According to PET-MAD-S 1.6 (machine-learned potential), monoclinic Cs<sub>6</sub>H<sub>4</sub>ClF in C2/m has a volume of 33.0 Å³/atom.